{"formula": "TlHgAuTe2", "sg": "P2/c", "xc": "r2SCAN+rVV10", "average Tl Bader charge [e]": 0.49, "average Hg Bader charge [e]": 0.15, "average Au Bader charge [e]": -0.30, "average Te Bader charge [e]": -0.17}
{"formula": "Zn2PdBa", "sg": "R3m", "xc": "DFT-r2SCAN", "average Ba Bader charge [e]": 1.19, "average Pd Bader charge [e]": -1.01, "average Zn Bader charge [e]": -0.09}
{"formula": "Yb3Pd2Ga9", "sg": "Immm", "xc": "DFT-r2SCAN", "average Yb Bader charge [e]": 1.38, "average Pd Bader charge [e]": -0.79, "average Ga Bader charge [e]": -0.28}
{"formula": "C3H6KO7P", "sg": "P212121", "xc": "r2SCAN+rVV10", "average K Bader charge [e]": 0.90, "average H Bader charge [e]": 0.37, "average C Bader charge [e]": 0.90, "average P Bader charge [e]": 3.86, "average O Bader charge [e]": -1.38}